First-principles data

Ca4SiBr4 (P-43m) | GGA-PBE | formation energy: -1.3 eV per atom